Sr6Rh2Ag [P-31m, no. 162], (11-20) surface, 7.4 Å slab
functional: DFT-HSE06
remark: doubtful
electronic density of states near the Fermi level (within about 0.2 eV): 0.491 states/eV per atom

Sr2Ag3Zn4Sn [C222, no. 21], Ni-on-Zn substitution (site 1 of 3), substitution level 1/12
functional: DFT-HSE06
electronic density of states near the Fermi level (within about 0.4 eV): 0.369 states/eV per atom

SrYAuS3 [P21/m, no. 11]
functional: DFT-r2SCAN
average volume per atom: 23.6 Å3/atom

MgSc2Au4In [R-3m, no. 166]
functional: PET-OMAD-S (machine-learned potential)
lowest q = 0 optical phonon frequency ν_opt (minus sign if imaginary): 53.57 1/cm

HfRuFeGa [F-43m, no. 216]
functional: SevenNet-l3i5 (machine-learned potential)
remark: without LO-TO splitting
highest optical phonon frequency at Γ: 164 1/cm

Zr2AgZn6 [P6/mmm, no. 191]
functional: SevenNet-0 (machine-learned potential)
elastic stiffness c44: 22.12 GPa
Poisson's ratio (Voigt–Reuss–Hill average): 0.385
polycrystalline longitudinal sound velocity: 4.035 km/s
polycrystalline transverse sound velocity: 1.743 km/s
Debye temperature from elastic wave velocities: 228.1 K

Hf2Ta2NbC5 [I4/mmm, no. 139], (0 0 1) surface, 11.2 Å slab
functional: HISS
remark: doubtful: it includes the strain energy of another functional's geometry
surface energy σ: 1.90 J/m²

K2BaMnV2O8 [P-3m1, no. 164], neutral vanadium vacancy, supercell size: 28 atoms, reference: pure elements
functional: vdW-DF
remark: doubtful: it includes the strain energy of another functional's geometry
energy of formation: 8.21 eV

Sc4Co2Au, (0001) film, about 14 Å thick (on the ordered crystal's own axes)
functional: rev-vdW-DF2
electronic density of states near the Fermi level (within about 0.2 eV): 0.656 states/eV per atom

ordered In0.5Al0.5P0.25Sb0.75 [Cm, no. 8], (0 1 0) surface, 10.9 Å slab
functional: DFT-HSE06
surface energy σ: 0.54 J/m²

Zr3RhNi2Ga3 [P-62m]
functional: DFT-r2SCAN
electronic density of states near the Fermi level (within about 0.2 eV): 0.508 states/eV per atom

BeSe [P-3m1], As substituting for Se, 1 in 18
functional: DFT (LDA)
remark: doubtful: it includes the strain energy of another functional's geometry
ΔE_sub: 2.46 eV

WSi5C6 [Pmm2, no. 25], neutral W vacancy, supercell size: 48 atoms, reference: pure elements
functional: r2SCAN+SOC
remark: doubtful: it includes the strain energy of another functional's geometry
energy of formation: 1.76 eV

ordered Sn0.5Ge0.5S0.5Se1.5 [C2/m, no. 12], neutral Se vacancy (site 3 of 3), supercell size: 24 atoms, reference: pure elements
functional: rVV10
remark: doubtful: it relaxed to a cell whose proportions differ from the given one's by over 8%
energy of formation: 0.20 eV

Pd5SnSe [P4/mmm, no. 123], neutral Pd vacancy (11-fold site), supercell size: 28 atoms, reference: pure elements
functional: DFT-PBEsol
energy of formation: 0.48 eV

Sn3Si3CGe5 [Cm, no. 8], neutral Sn vacancy (next to 1 C), 36-atom supercell
functional: DFT-r2SCAN
electronic density of states near the Fermi level (within about 0.4 eV): 0.182 states/eV per atom

ZrCuGa [P-6m2], Hf substituting for Zr (site 1 of 2), 1 in 12
functional: BEEF-vdW
ΔE_sub: 0.19 eV

HfTaSe [P4/nmm, no. 129], neutral Hf vacancy, 24-atom supercell
functional: rVV10
electronic density of states near the Fermi level (within about 0.4 eV): 0.624 states/eV per atom

Sr2Bi2O2Te3 [C2/m, no. 12], (0 1 0) surface, 8.5 Å slab
functional: HISS+SOC
computed band-gap energy: 1.46 eV

Sc2PSe [Pmmn, no. 59]
functional: SG4
computed band-gap energy: 0.00 eV

HfTa2Al2, (100) film, about 11 Å thick (on the ordered crystal's own axes)
functional: mBEEF
electronic density of states near the Fermi level (within about 0.2 eV): 0.898 states/eV per atom

Ca3SO5 [Imm2, no. 44]
functional: HISS
computed band-gap energy: 4.23 eV

FrK2NbO4 [I-42m, no. 121]
functional: HISS
computed smallest valence-to-conduction band gap at the same k-point: 5.825 eV
directionally averaged hole effective mass (harmonic mean): 2.633 m0

NpS2 [P4/nmm], As substituting for S (8-fold site), 1 in 16
functional: HISS
net spin magnetisation per cell: 31 μB
largest on-site spin moment: 3.586 μB